With PBE+D3(BJ), we obtain for HfTiMo2S4Te4 (P3m1) (remark: doubtful: the cell and its end members may not have kept one structure) an energy relative to the composition-weighted average of TiMoS2Te2 and HfMoS2Te2 in their P3m1 forms of 1.924 meV atom⁻¹.